Ba2MnN4 [Fmmm] was studied in DFT-LDA (remark: doubtful), where its density of states within about 0.4 eV of the Fermi level equals 0.893 states/eV per atom, its spin polarisation near the Fermi level equals -41.90 % and its largest spin moment on one atom equals 1.229 μB. Ca2CoC2N2 [C2/c] was studied in DFT-LDA, where its density of states within about 0.4 eV of the Fermi level equals 0.297 states/eV per atom. Within DFT-LDA, TiV3S8 [Immm] is found to have a density of states within about 0.4 eV of the Fermi level of 0.699 states/eV per atom. A neutral vanadium vacancy (Vac(V)) in V3Mo3Sn2 [R32] (32-atom supercell) was studied in DFT (PBEsol), where its density of states within about 0.4 eV of the Fermi level equals 0.711 states/eV per atom. Within MS-PBEl, CdAuIn [F-43m] is found to have a density of states within about 0.4 eV of the Fermi level of 0.332 states/eV per atom. Within r2SCAN+rVV10, a Zn dopant on a Ga site (ZnGa) (next to 1 Au and 2 Ga) in Sc3Au2Ga4 [C2/m] (1/16 substitution) is found to have a density of states within about 0.4 eV of the Fermi level of 0.442 states/eV per atom. A Mg dopant on an Ag site (MgAg) (site 2 of 4) in Ag4Al7 [P1] (1/12 substitution) was studied in HSE06 hybrid DFT, where its density of states within about 0.4 eV of the Fermi level equals 0.263 states/eV per atom. Within HSE06 hybrid DFT, a Ga dopant on a Si site (GaSi) in Zr2TaSiC4 [P3m1] (1/4 substitution) is found to have a density of states within about 0.4 eV of the Fermi level of 0.267 states/eV per atom.